Computed values

With GGA-PBEsol, we obtain for Hg4Au3AgSeS3 (P1) a m_h* (harmonic average over directions) of 0.227 m₀ and an energy of mixing ΔE_mix (reference states: AgAu3Hg4S4 and AgAu3Hg4Se4, both in space group P-1) of 1.325 meV atom⁻¹.

Calculations on an atomically thin sheet of CdI2-type silicon disulfide (2L) with rMS-RPBEl yield a m_h* (harmonic average over directions) of 0.342 m₀.

Calculations on BiSbSe2Te (P2_1/m) with r2SCAN+D3(BJ) yield a m_h* (harmonic average over directions) of 0.335 m₀.

Calculations on SnZrS4 (Imma) with optB88-vdW (remark: doubtful: the gap is so narrow that the bands may be inverted) yield a m_h* (harmonic average over directions) of 0.680 m₀.

Calculations on PtSnS2Se2 (C2/m) with r2SCAN+D3(BJ) yield a m_h* (harmonic average over directions) of 0.497 m₀ and a 50th-percentile optical transition energy of 3.405 eV.

Calculations on CoI3 (C2/m) with HSE (remark: doubtful) yield a m_h* (harmonic average over directions) of 0.542 m₀.

Calculations on an atomically thin sheet of ScSe2 (P-1) (2L) with r2SCAN+D3(BJ) yield a m_h* (harmonic average over directions) of 1.251 m₀.

Calculations on KGeH3 (P21/m) with GGA-PBEsol yield a m_h* (harmonic average over directions) of 1.433 m₀, a modulus of rigidity (Hill average) of 8.33 GPa, an E_Hill of 20.71 GPa, an isotropic Poisson ratio (VRH) of 0.243 and an aggregate compressional wave velocity V_P of 3.205 km/s.

With r²SCAN, we obtain for KGaPo2 (I4/mcm) a m_h* (harmonic average over directions) of 0.513 m₀.

Calculations on Zn2HgS3 (Fdd2) with BEEF-vdW yield a m_h* (harmonic average over directions) of 0.324 m₀.

Calculations on ordered CaMo0.5W0.5O4 (P2/c) with r²SCAN yield a m_h* (harmonic average over directions) of 2.194 m₀.

Calculations on CuCs5As2 (R-3m) with BEEF-vdW yield a m_h* (harmonic average over directions) of 0.847 m₀.

With r²SCAN, we obtain for ordered In0.2Al0.8P0.8Sb0.2 (Imm2) a m_h* (harmonic average over directions) of 0.337 m₀.

Calculations on ZnCa2O3 (Cmc2_1) with HSE12s (remark: doubtful) yield a m_h* (harmonic average over directions) of 2.182 m₀.

Calculations on an atomically thin sheet of ordered SnPtS0.5Se3.5 (Cm) (thickness 1 layer) with r2SCAN+rVV10 yield a m_h* (harmonic average over directions) of 0.432 m₀.

Calculations on ZnSnTe2 (P6_3mc) with r2SCAN+D3(BJ) yield a m_h* (harmonic average over directions) of 0.283 m₀.

With GGA-PBEsol, we obtain for NiRuTa2Si2 (R3m) a m_h* (harmonic average over directions) of 0.595 m₀, a modulus of rigidity (Hill average) of 86.83 GPa, an E_Hill of 228.1 GPa, an elastic stiffness c11 of 322.5 GPa and an elastic stiffness c12 of 146.3 GPa.

Calculations on Ti2Cd2TlCs3O8 (P-4) with r²SCAN (remark: doubtful) yield a m_h* (harmonic average over directions) of 2.014 m₀.

With HISS, we obtain for Al3AgAs2Te2 (P-4m2) a m_h* (harmonic average over directions) of 0.652 m₀.

With mBJ, we obtain for NaLiMgTe2 (Cm) a m_h* (harmonic average over directions) of 0.852 m₀.

With r²SCAN, we obtain for In2Al3GaP6 (Cm) (remark: doubtful) a m_h* (harmonic average over directions) of 0.328 m₀.

With r²SCAN, we obtain for Bi3Ca4SbO14 (C2/m) (remark: doubtful) a m_h* (harmonic average over directions) of 2.407 m₀.

Calculations on an atomically thin sheet of ordered Hf0.75Zr0.25S0.5Se1.5 (Pm) (thickness 1 layer) with TPSS yield a m_h* (harmonic average over directions) of 0.191 m₀.

Calculations on ordered NaTa0.5Nb0.5Se1.5Te0.5 (Cm) with GGA-PBEsol (remark: doubtful) yield a m_h* (harmonic average over directions) of 0.780 m₀.